crystal	space group	case	functional	cleavage energy [J/m2]
ordered SnS1.5Se0.5	Pmn21, No. 31	two-dimensional (2D) nanosheet, number of layers: 2	PET-OMat-S+D3(BJ) (machine-learned potential)	0.34